DFT results

r²SCAN gives Nb (niobium) in Im$\bar{3}$m (in shear on (123) along [-1-11], other stresses relaxed) a distance between the Nb-Nb neighbours that the load stretches most (at 0% shear strain) of 3.303 Å and a distance between the Nb-Nb neighbours that the load stretches most (at 1.4% shear strain) of 3.310 Å.